DFT results

MFM capacitor at 0 V (ferroelectric: tetragonal P4mm PbTiO$_3$ (001), both electrodes: Pt (001)), 17 cation planes thick, ending in TiO2, fcc Pt strained to fit the film, abrupt single-domain model, with Zr in place of all the outermost cations at its top interface, polarized away from the top interface, at the interface that the polarization points toward | r²SCAN+rVV10 (remark: not checked against measurements) | interfacial separation (outermost film cations to first electrode plane): 2.06 angstrom | buckling of the interfacial electrode plane: 0.00 angstrom | electrode Bader charge (half nearest the interface): -2.17 e/nm² | average Bader charge per O atom in the film's outermost O layer: -1.19 e | furthest extent of the film's oxygen beyond its last cation layer towards the electrode: -0.43 angstrom
the reaction Rh(C2H4)2(Cp)* → Rh(cyclo[CCHCHCHCH])(C2H4)2* + H* on Al/Rh-terminated RhAl(110) | optB88-vdW//rev-vdW-DF2 (remark: this method puts whole depositions too far uphill) | energy of reaction with all species adsorbed separately: -0.92 eV